Simulation summary

Compound & Space group & Functional & Remark & Total energy with respect to the P4/mmm structure [meV/atom] \\
\hline
Ba$_{2}$ZrTiO$_{6}$ & P4mm, No. 99 & GGA-PBEsol & doubtful: it includes the strain energy of another functional's geometry & -10.04 \\
Sr$_{2}$SnTiO$_{6}$ & I4/m, No. 87 & LDA & doubtful: it includes the strain energy of another functional's geometry & -22.02 \\